Calculated properties

Li4AlCrO6 (space group C2) | r2SCAN+U | theoretical band gap Eg 0.5 eV